Calculated properties

We ran hybrid DFT (HSE06) on calcium at the hafnium position neighboring tantalum at the hafnium position in monoclinic HfO2 [P21/c] (charge 0, spin 1/2, about C1 symmetry, nucleus: Hf with 7 O at 2.04 to 2.26 Å, 3.98 Å from the atom with the most spin) (remark: this charge is never the stable one; the isotropic part lacks core polarization) and found that its ¹⁷⁷Hf A-tensor eigenvalue of smallest magnitude is 4.29 MHz, its intermediate-magnitude principal value of the ¹⁷⁷Hf hyperfine tensor is 4.37 MHz and its ¹⁷⁷Hf principal hyperfine coupling constant (largest in magnitude) is 13.8 MHz.